Simulation summary

Formula; Symmetry; System; Theory; Calculated energy gap [eV]
GdCrO4; -; (110) slab, about 10 Å thick, with selenium in place of the outermost oxygen; PBEsol; 0.0
Co8Sn; I4/mmm; (100) surface, 11.3 Å film; HSE06; 0.0